DFT results

| compound | space group | theory | ΔE_coh (DMC − DFT) [eV/atom] |
|---|---|---|---|
| B6As | R-3m | diffusion Monte Carlo on cohesion (with LDA's fixed nodes, against r2SCAN+rVV10) | -0.24 |
| Y2SeS2 | Fddd | diffusion Monte Carlo on cohesion (with LDA's fixed nodes, against r2SCAN) | 0.07 |
| NaMgSb | P4/nmm | diffusion Monte Carlo on cohesion (with LDA's fixed nodes, against r2SCAN) | -0.08 |
| NaScS2 | R-3m | diffusion Monte Carlo on cohesion (with LDA's fixed nodes, against r2SCAN+rVV10) | -0.25 |
| Be6As3P | Ia-3 | diffusion Monte Carlo on cohesion (with LDA's fixed nodes, against r2SCAN) | -0.29 |
| Ca3SbN | Pm-3m | diffusion Monte Carlo on cohesion (with LDA's fixed nodes, against r2SCAN) | -0.22 |
| NaMgCl3 | R-3 | diffusion Monte Carlo on cohesion (with LDA's fixed nodes, against r2SCAN) | 0.05 |
| Ca3AlAs3 | Pnma | diffusion Monte Carlo on cohesion (with LDA's fixed nodes, against r2SCAN) | -0.27 |
| orthorhombic NaClO4 | Cmcm | diffusion Monte Carlo on cohesion (with LDA's fixed nodes, against r2SCAN) | -0.15 |
| AlPO4 | I-4 | diffusion Monte Carlo on cohesion (with LDA's fixed nodes, against r2SCAN) | 0.03 |
| bridgmanite (MgSiO3) | - | diffusion Monte Carlo on cohesion (with LDA's fixed nodes, against r2SCAN) | -0.01 |
| IOF | P2_12_12_1 | diffusion Monte Carlo on cohesion (with LDA's fixed nodes, against r2SCAN+rVV10) | -0.25 |
| Ba2SbI | Fm-3m | diffusion Monte Carlo on cohesion (with LDA's fixed nodes, against r2SCAN+rVV10) | -0.21 |
| wurtzite-derived Mg2SbN3 | - | diffusion Monte Carlo on cohesion (with LDA's fixed nodes, against r2SCAN+rVV10) | -0.06 |
| antiperovskite Mg3SbN | - | diffusion Monte Carlo on cohesion (with LDA's fixed nodes, against r2SCAN) | -0.11 |
| anti-Ruddlesden–Popper Ca4As2O | I4/mmm | diffusion Monte Carlo on cohesion (with LDA's fixed nodes, against r2SCAN) | -0.20 |